{"formula": "TaHfTe4", "sg": "P2/m", "xc": "r2SCAN+rVV10", "calculated energy band gap of an isolated layer [eV]": 0.00}
{"formula": "AsS2", "sg": "C2", "xc": "HSE06", "calculated energy band gap of an isolated layer [eV]": 3.12}